HgZn3Se2Te2 in Pm was studied in r2SCAN, where its lattice constant a equals 5.976 Å, its lattice constant b equals 4.231 Å, its lattice constant c equals 8.545 Å, its density equals 6.224 g/cm³, its mean distance to the nearest neighbour equals 2.538 Å and its β of the conventional cell equals 90.22 °.

Within PBEsol, Mg5Cd2O7 in C2/m (-1% biaxial strain in the (001) plane) is found to have a lattice constant a of 9.731 Å, a lattice constant b of 4.351 Å, a lattice constant c of 6.949 Å, a density of 5.228 g/cm³, a mean distance to the nearest neighbour of 2.085 Å and a shortest distance from Mg to its first shell of neighbours of 2.035 Å.

Within LDA, PbSnSSe in P4/mmm is found to have a lattice constant a of 4.157 Å, a lattice constant c of 5.894 Å, a density of 7.126 g/cm³, a mean distance to the nearest neighbour of 2.939 Å, a shortest distance from Pb to its first shell of neighbours of 2.939 Å and a longest distance from Pb to its first shell of neighbours of 2.947 Å.

Within rev-vdW-DF2, NbWS2Te2 in P-6m2 is found to have a lattice constant a of 3.414 Å, a lattice constant c of 13.03 Å, a density of 7.524 g/cm³, a mean distance to the nearest neighbour of 2.614 Å, a shortest distance from W to its first shell of neighbours of 2.727 Å and a longest distance from W to its first shell of neighbours of 2.727 Å.

Within PBEsol, Ge3Si3N8 in Cc (-1% biaxial strain in the (100) plane) is found to have a lattice constant a of 8.081 Å, a lattice constant b of 13.69 Å, a lattice constant c of 5.718 Å, a density of 4.348 g/cm³, a mean distance to the nearest neighbour of 1.762 Å and a shortest distance from N to its first shell of neighbours of 1.730 Å.

Within PBE, ZnAl6SiN8 in Pm (+0.75% biaxial strain in the (010) plane) is found to have a lattice constant a of 5.061 Å, a lattice constant b of 6.268 Å, a lattice constant c of 5.426 Å, a density of 3.545 g/cm³, a mean distance to the nearest neighbour of 1.851 Å and a shortest distance from Zn to its first shell of neighbours of 2.046 Å.

CaTi2GeO6 in Fm-3m (at 3 GPa) was studied in PBEsol, where its lattice constant a equals 7.646 Å, its density equals 4.524 g/cm³, its mean distance to the nearest neighbour equals 2.070 Å, its shortest distance from Ge to its first shell of neighbours equals 2.703 Å, its longest distance from Ge to its first shell of neighbours equals 2.703 Å and its change in volume equals -1.493 %.

CaF2 in Fm-3m (-0.5% biaxial strain in the (111) plane) was studied in LDA, where its lattice constant a equals 5.317 Å, its density equals 3.450 g/cm³, its mean distance to the nearest neighbour equals 2.299 Å, its shortest distance from Ca to its first shell of neighbours equals 2.299 Å, its longest distance from Ca to its first shell of neighbours equals 2.313 Å and its strain normal to the (111) plane equals 0.500 %. When unstrained CaF2 (CaF2 type, Fm-3m) is measured, the density is 3.18 g/cm³. When unstrained CaF2 (Fm-3m) is measured, a = 5.451 Å.